DFT results

| Compound | Space group | System | Theory | Calculated band gap [eV] |
|---|---|---|---|---|
| GeCl3F3Si | C2/m, #12 | under 2 GPa pressure | DFT (LDA) | 4.67 |
| TaZr3C2 | C2/m, #12 | - | HSEsol+SOC | 0.00 |
| AgAl3Bi2Se2 | P-4m2 | - | MS-PBEl | 0.00 |
| InCuTiCl6 | P312 | +0.75% biaxial strain in the (0001) plane | r2SCAN0 | 2.27 |